Calculated properties

potassium silver selenide (KAgSe) (space group P4/nmm) by r2SCAN+rVV10 -> stiffness coefficient c<sub>11</sub> 60.9 GPa, stiffness coefficient c<sub>12</sub> 14.5 GPa, stiffness coefficient c<sub>13</sub> 25.4 GPa, stiffness coefficient c<sub>33</sub> 53.7 GPa, stiffness coefficient c<sub>44</sub> 11.9 GPa, stiffness coefficient c<sub>66</sub> 18.1 GPa
chromium orthovanadate (space group Imma) by r2SCAN+U -> separation of the two highest valence bands in the VBM spin channel 0.02 eV